[DFT (PBE)] (110) Pt2FeMo surface [#123], slab thickness = 7.7 Å: net magnetization = 0.81 μB per atom